Calculations on the Cu_i defect in diamond (carbon) with HSE06 (remark: a lower state may be missing; this method missed its lab check on levels) yield a zero phonon line (hole capture at charge 0) of 3.28 eV, a relaxation energy (hole capture at charge 0) of 0.58 eV, a mean phonon energy (hole capture at charge 0) of 59 meV, a classical barrier to nonradiative capture (hole capture at charge 0) of 3.11 eV, an emission peak if radiative (hole capture at charge 0) of 2.70 eV and an emission width at 300 K (hole capture at charge 0) of 0.49 eV.

Calculations on the Sb_Ga defect in gallium monoarsenide (uncharged defects, concentration 1×10^20 cm^-3) with r2SCAN + T-matrix and Boltzmann transport (remark: this method missed its lab check; rough, as its electronic state depends on the k-points) yield a lattice thermal conductivity at 200 K of 20.4 W/(m K), a lattice thermal conductivity at 400 K of 12.9 W/(m K) and a lattice thermal conductivity at 600 K of 9.39 W/(m K).

Calculations on the polar Pca2₁ phase of Hf0.5Zr0.5O2 with 6.25 cat.% Ga and compensating vacancies on 1.56% of O sites (epitaxial constraint: polar phase (001), biaxial strain -1%, orientation of lowest energy for this phase, 1 SQS, Hf15Zr15Ga2O63) with LDA (remark: not checked against measurements) yield a shortest edge of the pseudocubic cell of 4.936 Å, a middle edge of the pseudocubic cell of 5.046 Å and a longest edge of the pseudocubic cell of 5.133 Å.

With r2SCAN-D4//ωB97X-D3(BJ), we obtain for gaseous Ru(allyl)I(CO) (name: (allyl)(carbonyl)iodoruthenium) (remark: not checked against measurements) a vertical ionization energy of 8.15 eV, an adiabatic ionization energy of 7.93 eV and an adiabatic electron affinity of 1.83 eV.

Calculations on the reaction Ta((CH3)3CN)(N(CH3)2)3* → Ta((CH3)3CN)(CH3NCH2)(N(CH3)2)2* + H* on Si-terminated TaSi2(10-12) with harmonic transition-state theory on RPBE//rev-vdW-DF2 (remark: the reactant is unbound in this method, so this means little) yield a log10 of the forward rate constant in s⁻¹ (200 °C) of -3.4, a log10 of the forward rate constant in s⁻¹ (300 °C) of -0.6 and a log10 of the forward rate constant in s⁻¹ (400 °C) of 1.4.

Calculations on a Zn atom (neighbours O at 1.89, 1.99 and 2.11 Å; H at 1.66 Å; nearest metal Ga at 2.74 Å; 1.66 Å from the defect) at interstitial H (charge -1; as H on metal; nearest metals Zn at 1.7 Å, In at 2.1 Å, Ga at 2.2 Å, In at 3.2 Å and In at 3.7 Å) in a-InGaZnO (In:Ga:Zn = 4:1:1) with LAK ΔSCF on r2SCAN geometries (remark: not checked against measurements; a learned potential made the glass; usually not the lowest form at this charge; includes a lasting rearrangement of the glass; without the cell's charged background, about 0.2 eV higher per unit of positive charge) yield a core-level Zn 2p binding-energy shift (relative to its element's mean in the defect-free film) of 0.08 eV.

Calculations on a C atom (in C2H4; bonded to 2 H and C, and to 2 Mo of the surface) of the adsorbed product of the step Et* → CH2=CH2* + H* (earlier: Et is adsorbed alone) on adsorbate-free Mo (110) facet (areal coverage of 0.89 per square nanometer) with r2SCAN on r2SCAN+rVV10 geometries (remark: the product may have lower forms) yield a Bader charge of C (ground state) of -0.38 e, a Bader charge of C (with the core hole, counting its charge) of -1.21 e and an adsorbate's gain of Bader electrons with the core hole (which overstates the charge transfer) of 0.71.

With HSE06-D3(BJ)//r2SCAN+rVV10 with a CCSD(T) cluster correction, we obtain for the etch step (*O)2Si(OH)2 + H2O(g) → (*O)Si(OH)3 + *OH (H2O breaking the Si-O back bond; once the site has reacted with 1 H2O) on a-SiO2 surface with OH coverage of 4.1 nm⁻² (reacting Si initially has O nearest neighbors at 1.61, 1.63, 1.63 and 1.63 Å and loses its bond to the one at 1.63 Å, 1.45 nm² cell) (remark: not checked against measurements; one patch of a glass that a learned potential made; one site of one small amorphous model; the surface is metastable, as it has a lower form) an adsorption energy before reaction (negative if bound) of -0.71 eV and a reaction energy (from the separated reactants to the product) of -0.14 eV.